Simulation summary

PBEsol on rescaled r²SCAN geometries gives the In-Pd complex formed by replacing two Cu atoms with one In and one Pd in Cu in Fm3̄m, No. 225 (108-site supercell) (remark: not checked against measurements; only an order of magnitude, with no vibrational entropy) an equilibrium log₁₀[c_pair/(c1 c2)] in dilute solution at 100 °C (c1 and c2 for unpaired atoms, all concentrations per host atom) of 2.3 and an equilibrium log₁₀[c_pair/(c1 c2)] in dilute solution at 400 °C (c1 and c2 for unpaired atoms, all concentrations per host atom) of 2.0.